Simulation summary

Within r2SCAN+rVV10, the reaction Si-O + NH3 → Si-NH2 + H-O of one molecule with one Si-O bond in methyl-terminated OSG (SiCOH) with Me/Si ≈ 0.33 (Si30C10O55H30 cell) (one typical bond, r = 1.6 Å, θ(Si–O–Si) = 153°, nearest neighbors of attacked Si: 4 O, of leaving O: 2 Si) (remark: the glass is a bond-switching model) is found to have a zero-point correction to the energy of the molecule beside the bond before it reacts (relative to the free gas and the empty glass) of 0.17 eV and a zero-point correction to the reaction energy (from the free gas and the empty glass) of 0.10 eV. The reaction As-As + H2O → As-OH + H-As of one molecule with one As-As bond in non-crystalline As2Se3 (at one 2.48 Å bond picked as typical, with the attacked As bonded to 2 Se and 1 As, and the leaving As to 2 Se and 1 As at angles of 87° and 88° to the bond) was studied in r2SCAN+rVV10 (remark: a learned potential made the glass), where its zero-point correction to the energy of the molecule beside the bond before it reacts (relative to the free gas and the empty glass) equals 0.07 eV and its zero-point correction to the reaction energy (from the free gas and the empty glass) equals 0.00 eV. The reaction Si-N + NH3 → Si-NH2 + H-N of one molecule with one Si-N bond in amorphous silicon nitride with 20 at.% incorporated H (SiN:H, simulated as Si44N62H26) (single typical site: bond length 1.72 Å, Si under attack with 4 N neighbors, departing N with 3 Si neighbors and angles to the bond of 123° and 147°) was studied in r2SCAN+rVV10 (remark: the glass is a bond-switching model), where its zero-point correction to the energy of the molecule beside the bond before it reacts (relative to the free gas and the empty glass) equals 0.11 eV. The reaction Si-N + HF → Si-F + H-N of one molecule with one Si-N bond in hydrogenated amorphous silicon carbon nitride (SiCN:H) with 39 at.% H (model composition Si36N22C28H54) (one typical site, r(Si–N) = 1.77 Å, CN of attacked Si = 1 N + 3 C, CN of leaving N = 3 Si, θ(Si–N–Si) = 113°, 119° from the reacting bond) was studied in r2SCAN+rVV10 (remark: the glass is a bond-switching model), where its zero-point correction to the energy of the molecule beside the bond before it reacts (relative to the free gas and the empty glass) equals 0.06 eV and its zero-point correction to the reaction energy (from the free gas and the empty glass) equals 0.11 eV. The reaction Al-O + NH3 → Al-NH2 + H-O of one molecule with one Al-O bond in non-crystalline HfAl2O5 (single typical site: bond length 1.85 Å, Al under attack with 5 O neighbors, departing O with 3 Al neighbors and angles to the bond of 100° and 131°) was studied in r2SCAN+rVV10 (remark: a learned potential made the glass; other bonds change too), where its zero-point correction to the energy of the molecule beside the bond before it reacts (relative to the free gas and the empty glass) equals 0.16 eV and its zero-point correction to the reaction energy (from the free gas and the empty glass) equals 0.10 eV. Within r2SCAN+rVV10, the reaction Si-O + NH3 → Si-NH2 + H-O of one molecule with one Si-O bond in non-crystalline MgSiO3 (for cleavage of one typical 1.61 Å bond between the Si under attack (bound to 4 O) and the departing O (bound to 1 Si and 3 Mg, at 82°, 99° and 113° to that bond)) (remark: a learned potential made the glass; other bonds change too) is found to have a zero-point correction to the energy of the molecule beside the bond before it reacts (relative to the free gas and the empty glass) of 0.17 eV. Within r2SCAN+rVV10, the reaction Na-O + H2O → Na-OH + H-O of one molecule with one Na-O bond in amorphous Na2Si2O5 (at one 2.23 Å bond picked as typical, with the attacked Na bonded to 5 O, and the leaving O to 1 Si and 3 Na at angles of 97°, 97° and 134° to the bond) (remark: a learned potential made the glass; other bonds change too) is found to have a zero-point correction to the energy of the molecule beside the bond before it reacts (relative to the free gas and the empty glass) of 0.10 eV. Within r2SCAN+rVV10, the reaction Si-O + H2O → Si-OH + H-O of one molecule with one Si-O bond in normal-density amorphous SiO2 generated by bond switching (one site chosen for a low-lying TS, d(Si–O) = 1.62 Å, ∠Si–O–Si = 122°, 4 O on the attacked Si, 2 Si on the leaving O) (remark: the glass is a bond-switching model) is found to have a zero-point correction to the energy of the molecule beside the bond before it reacts (relative to the free gas and the empty glass) of 0.12 eV. The reaction Si-C + H2 → Si-H + H-C of one molecule with one Si-C bond in amorphous SiBCN with 8% H (modelled as Si28B24N54C8H10) (at one 1.96 Å bond picked as typical, with the attacked Si bonded to 3 N and 1 C, and the leaving C to 1 B and 3 Si at angles of 80°, 108° and 134° to the bond) was studied in r2SCAN+rVV10 (remark: the glass is a bond-switching model; this glass's gap and easiest reactions may be those of defects), where its zero-point correction to the energy of the molecule beside the bond before it reacts (relative to the free gas and the empty glass) equals 0.26 eV. The reaction Si-CH3 + NH3 → Si-NH2 + CH4 of one molecule with one Si-CH3 bond in porous OSG (SiCOH) network of composition Si27C18O45H54 with three Si atoms for every two methyl groups (one bond chosen for a low TS, 1.84 Å long, coordination 3 O + 1 C at the attacked Si and 3 H + 1 Si at the leaving C, angles to the bond at that C 109°, 112°, 112°) was studied in r2SCAN+rVV10 (remark: the glass is a bond-switching model), where its zero-point correction to the energy of the molecule beside the bond before it reacts (relative to the free gas and the empty glass) equals 0.04 eV, its zero-point correction to the transition-state energy (relative to the free gas and the empty glass) equals -0.04 eV and its zero-point correction to the reaction energy (from the free gas and the empty glass, with the by-product removed to the gas) equals 0.00 eV. The reaction Si-C + HCl → Si-Cl + H-C of one molecule with one Si-C bond in amorphous organosilicate dielectric (SiCOH) with a CH2 bridge fraction of 0.25 (model composition Si32C16O48H32) (one bond chosen for product stability, 1.9 Å long, coordination 1 O + 3 C at the attacked Si and 2 H + 2 Si at the leaving C, angles to the bond at that C 108°, 109°, 117°) was studied in r2SCAN+rVV10 (remark: the glass is a bond-switching model), where its zero-point correction to the energy of the molecule beside the bond before it reacts (relative to the free gas and the empty glass) equals 0.07 eV, its zero-point correction to the transition-state energy (relative to the free gas and the empty glass) equals -0.02 eV and its zero-point correction to the reaction energy (from the free gas and the empty glass) equals 0.15 eV. Within r2SCAN+rVV10, the reaction Si-O + H2 → Si-H + H-O of one molecule with one Si-O bond in amorphous Si2N2O (at one 1.65 Å bond picked as typical, with the attacked Si bonded to 1 O and 3 N, and the leaving O to 2 Si at an angle of 115° to the bond) (remark: a learned potential made the glass) is found to have a zero-point correction to the energy of the molecule beside the bond before it reacts (relative to the free gas and the empty glass) of 0.16 eV and a zero-point correction to the transition-state energy (relative to the free gas and the empty glass) of 0.16 eV. The reaction Zr-O + H2O → Zr-OH + H-O of one molecule with one Zr-O bond in non-crystalline Zr2Al2O7 (local geometry of one bond selected for a low transition state: length 2.18 Å, Zr–O–Zr angles involving it 104° and 133°, 6 O nearest neighbours at the attacked Zr, 3 Zr at the leaving O) was studied in r2SCAN+rVV10 (remark: a learned potential made the glass; other bonds change too), where its zero-point correction to the energy of the molecule beside the bond before it reacts (relative to the free gas and the empty glass) equals 0.10 eV. Within r2SCAN+rVV10, the reaction Si-C + H2O → Si-OH + H-C of one molecule with one Si-C bond in hydrogenated amorphous silicon carbonitride (SiCN:H) with 21% H (modelled as Si46N32C26H28) (at one 1.92 Å bond picked as typical, with the attacked Si bonded to 1 H, 1 N and 2 C, and the leaving C to 4 Si at angles of 97°, 111° and 119° to the bond) (remark: the glass is a bond-switching model; this glass's gap and easiest reactions may be those of defects) is found to have a zero-point correction to the energy of the molecule beside the bond before it reacts (relative to the free gas and the empty glass) of 0.08 eV, a zero-point correction to the transition-state energy (relative to the free gas and the empty glass) of -0.03 eV and a zero-point correction to the reaction energy (from the free gas and the empty glass) of 0.09 eV. The reaction Si-O + H2O → Si-OH + H-O of one molecule with one Si-O bond in non-crystalline ZrSiO4 (at a single typical bond 1.58 Å long, where the attacked silicon has 4 Si–O bonds and the leaving oxygen has 1 O–Si and 1 O–Zr bonds 140° apart) was studied in r2SCAN+rVV10 (remark: a learned potential made the glass; other bonds change too), where its zero-point correction to the energy of the molecule beside the bond before it reacts (relative to the free gas and the empty glass) equals 0.13 eV. The reaction Si-OH + HF → Si-F + H2O of one molecule with one Si-OH bond in amorphous SiO2 containing one OH for every six silicon atoms (simulated as Si36O75H6) (one representative site: d(Si–O) = 1.61 Å, ∠Si–O–H = 127°, attacked Si neighbors 4 O, leaving O neighbors 1 H + 1 Si) was studied in r2SCAN+rVV10 (remark: the glass is a bond-switching model), where its zero-point correction to the energy of the molecule beside the bond before it reacts (relative to the free gas and the empty glass) equals 0.08 eV and its zero-point correction to the reaction energy (from the free gas and the empty glass, with the by-product removed to the gas) equals 0.01 eV. The reaction Ga-O + H2O → Ga-OH + H-O of one molecule with one Ga-O bond in non-crystalline Ga2O3 (local geometry of one bond selected for a low transition state: length 1.89 Å, Ga–O–Ga angles involving it 103° and 118°, 5 O nearest neighbours at the attacked Ga, 3 Ga at the leaving O) was studied in r2SCAN+rVV10 (remark: a learned potential made the glass; other bonds change too), where its zero-point correction to the energy of the molecule beside the bond before it reacts (relative to the free gas and the empty glass) equals 0.05 eV and its zero-point correction to the reaction energy (from the free gas and the empty glass) equals 0.10 eV. The reaction Si-C + H2O → Si-OH + H-C of one molecule with one Si-C bond in amorphous silicon oxycarbide with 9% C and no H (modelled as Si42C10O64) (at one 2.05 Å bond picked for a low transition state, with the attacked Si bonded to 2 O and 2 C, and the leaving C to 4 Si at angles of 100°, 101° and 113° to the bond) was studied in r2SCAN+rVV10 (remark: the glass is a bond-switching model), where its zero-point correction to the energy of the molecule beside the bond before it reacts (relative to the free gas and the empty glass) equals 0.07 eV, its zero-point correction to the transition-state energy (relative to the free gas and the empty glass) equals 0.10 eV and its zero-point correction to the reaction energy (from the free gas and the empty glass) equals 0.15 eV. Within r2SCAN+rVV10, the reaction Si-O + HF → Si-F + H-O of one molecule with one Si-O bond in borosilicate glass with an atomic ratio B:Si = 4:15 (modeled as Si30B8O72) (at one Si–O–B site with a 137° angle, chosen for a low-energy product, scissile bond 1.63 Å, 4 O on the attacked Si, 1 B and 1 Si on the leaving O) (remark: the glass is a bond-switching model) is found to have a zero-point correction to the energy of the molecule beside the bond before it reacts (relative to the free gas and the empty glass) of 0.08 eV, a zero-point correction to the transition-state energy (relative to the free gas and the empty glass) of -0.01 eV and a zero-point correction to the reaction energy (from the free gas and the empty glass) of 0.13 eV. The reaction Si-O + NH3 → Si-NH2 + H-O of one molecule with one Si-O bond in non-crystalline Al2SiO5 (one site chosen for a low-lying TS, bond length 1.57 Å, attacked Si neighbors: 4 O, leaving O neighbors: 1 Si + 1 Al, Si–O–Al angle: 147°) was studied in r2SCAN+rVV10 (remark: a learned potential made the glass; other bonds change too), where its zero-point correction to the energy of the molecule beside the bond before it reacts (relative to the free gas and the empty glass) equals 0.16 eV. Within r2SCAN+rVV10, the reaction Si-H + HF → Si-F + H2 of one molecule with one Si-H bond in Si52N56H16 model of Si-rich a-SiN:H with 13% hydrogen content (cleavage of one 1.49 Å bond chosen for a low-lying product, between an attacked Si bonded to 1 H and 3 N and a leaving H bonded to 1 Si) (remark: the glass is a bond-switching model) is found to have a zero-point correction to the energy of the molecule beside the bond before it reacts (relative to the free gas and the empty glass) of 0.07 eV, a zero-point correction to the transition-state energy (relative to the free gas and the empty glass) of -0.03 eV and a zero-point correction to the reaction energy (from the free gas and the empty glass, with the by-product removed to the gas) of -0.14 eV. Within r2SCAN+rVV10, the reaction Si-F + HBr → Si-Br + HF of one molecule with one Si-F bond in amorphous fluorinated silicon oxide (SiOF) with 7 at.% fluorine (simulation cell Si36F8O68) (one 1.58 Å bond taken as typical, bond lengths at the attacked Si: 1.58 Å to F and 1.60, 1.60, 1.63 Å to O, outgoing F attached to 1 Si) (remark: the glass is a bond-switching model) is found to have a zero-point correction to the energy of the molecule beside the bond before it reacts (relative to the free gas and the empty glass) of 0.04 eV, a zero-point correction to the transition-state energy (relative to the free gas and the empty glass) of 0.00 eV and a zero-point correction to the reaction energy (from the free gas and the empty glass, with the by-product removed to the gas) of 0.04 eV. Within r2SCAN+rVV10, the reaction Ta-O + HF → Ta-F + H-O of one molecule with one Ta-O bond in non-crystalline Ta2O5 (local geometry of one bond selected for a low transition state: length 2.01 Å, Ta–O–Ta angles involving it 100° and 141°, 5 O nearest neighbours at the attacked Ta, 3 Ta at the leaving O) (remark: a learned potential made the glass) is found to have a zero-point correction to the energy of the molecule beside the bond before it reacts (relative to the free gas and the empty glass) of 0.05 eV. Within r2SCAN+rVV10, the reaction Si-H + H2 → Si-H + H2 of one molecule with one Si-H bond in hydrogenated amorphous silicon carbide (SiC:H) with 42% H (modelled as Si40C44H60) (at one 1.5 Å bond picked as typical, with the attacked Si bonded to 1 H and 3 C, and the leaving H to 1 Si) (remark: the glass is a bond-switching model) is found to have a zero-point correction to the energy of the molecule beside the bond before it reacts (relative to the free gas and the empty glass) of 0.12 eV. Within r2SCAN+rVV10, the reaction Si-O + H2 → Si-H + H-O of one molecule with one Si-O bond in non-crystalline HfSiO4 (single typical site, bond length 1.65 Å, target Si coordination: 4 O, leaving O coordination: 1 Si and 2 Hf, angles to the bond at O: 95°, 127°) (remark: a learned potential made the glass) is found to have a zero-point correction to the energy of the molecule beside the bond before it reacts (relative to the free gas and the empty glass) of 0.08 eV. Within r2SCAN+rVV10, the reaction Si-N + HF → Si-F + H-N of one molecule with one Si-N bond in amorphous SiOCN with 11 at.% H (Si40O40N18C10H14 model) (for cleavage of one 1.73 Å bond selected for low transition-state energy, the Si under attack bound to 2 O, 1 N and 1 C, the leaving N to 3 Si at 107° and 135° from the bond) (remark: the glass is a bond-switching model) is found to have a zero-point correction to the energy of the molecule beside the bond before it reacts (relative to the free gas and the empty glass) of 0.07 eV.